{"compound": "reaction HiPr-amd* → iPr-amd* + H* on Al-terminated θ-CuAl2(001)", "system": "HiPr-amd: N,N'-diisopropylacetamidine, iPr-amd: N,N'-diisopropylacetamidinate", "method": "r2SCAN+rVV10//rev-vdW-DF2", "remark": "not checked against measurements", "ΔE of reaction with adsorbates at infinite separation [eV]": -0.01}
{"compound": "α-quartz silica", "system": "B at the Si position complexed with an O vacancy (B_Si–V_O), charge 0, spin 1/2, about C1 symmetry, nucleus: Si with 3 O at 1.62 to 1.63 Å, with the most spin", "method": "DD-PBE0 on HSE06 geometries", "N↑ − N↓ in the atom's Voronoi cell [electrons]": 0.713}
{"compound": "m-ZrO2(-111) hydroxylated with 4.5 bridging OH nm⁻²", "system": "reaction BuSH → SBu* + H* (by S-H scission; BuSH = butanethiol), supercell area of 1.33 nm²", "method": "ωB97M-V//r2SCAN+rVV10", "remark": "r2SCAN+rVV10 missed its lab check on barriers; includes a rearrangement of the surface", "activation energy E_a referenced to the adsorbed state [eV]": 0.25}
{"compound": "a-Si:H with 10 at.% H (H12Si108 model)", "system": "reaction Si-Si + H2O → Si-OH + H-Si of one molecule with one Si-Si bond, at one representative 2.34 Å bond, attacked Si coordinated to 4 Si, leaving Si coordinated to 4 Si at 106°, 106° and 109° to that bond", "method": "transition-state theory on r2SCAN+rVV10", "remark": "not checked against measurements; a learned potential made the glass; other bonds change too; some cells of the glass have a lower form; the highest of 2 saddles; a higher saddle may lie on the way; no tunnelling or back reaction", "decadic logarithm of the rate in s⁻¹, normalised per bond, with the dissolved molecules in equilibrium with 1 bar of gas at 400 °C": -9.0, "decadic logarithm of the rate in s⁻¹, normalised per bond, with the dissolved molecules in equilibrium with 1 bar of gas at 900 °C": -2.8}
{"compound": "aqueous-phase Si–H bond breaking induced by the H2F3⁻ ion in the Si native-oxide model cluster Si(OSiH3)3–H", "system": "associative attack at 1 molar etchant, with 3 more water molecules included explicitly", "method": "r2SCAN-D4/SMD//B3LYP-D4", "remark": "this method missed its lab check; the change with temperature is unreliable; B3LYP-D4 and ωB97M-V disagree, so the saddle may be misplaced", "log10 of the reaction rate per bond in 1/s from the Eyring equation at 80 °C with 1 M etchant": 1.0}
{"compound": "isolated system of one neutral bromine atom and one neutral rhodium atom", "system": "lowest electronic state found, unrestricted calculation", "method": "scalar-relativistic r2SCAN", "remark": "the basis may hold a barely bound electron too tightly", "net number of unpaired electrons at 0.4 Å": 2}
{"compound": "Ir(111) with one fcc-bound O atom per four top-layer Ir atoms (2×2 periodicity)", "system": "O atom (in OH; bonded to H, and to Ir of the surface; accepting an H bond from O) of reacted H2O2 (split into 2 × OH (on Ir)), at a coverage of 0.98/nm²", "method": "r2SCAN ΔSCF on r2SCAN+rVV10 geometries", "remark": "other products may be lower", "BE(O 1s) relative to the Fermi edge with single-line experimental calibration [eV]": 530.12}
{"compound": "amorphous oxide with a metal composition of In:Ga:Zn = 5:1:6", "system": "O atom (bonded to 1 Ga and 3 Zn; 3.87 Å from the defect) at an O vacancy (charge +2; the missing O was bonded to 1 In, 1 Ga and 2 Zn; nearest metals Zn at 2.0 Å, Ga at 2.1 Å, In at 2.3 Å, Zn at 2.8 Å and Zn at 3.0 Å)", "method": "r2SCAN meta-GGA", "remark": "not checked against measurements; a learned potential made the glass; without the cell's charged background, about 0.2 eV higher per unit of positive charge; with the core hole its sign may differ", "initial-state O 1s core-level binding energy shift relative to the O average in the defect-free film [eV]": 0.43, "initial-state O 1s core-level shift (CLS) from the same atom's binding energy in the pristine structure [eV]": 0.15}